Formula & Symmetry & Functional & Largest lasting magnetic moment of any d shell in the paramagnetic regime [μB] & Maximum instantaneous local moment of a d shell [μB] \\
\hline
Zn$_2$TiO$_4$ & #164 & PBEsol+DMFT & 0.000 & 1.224 \\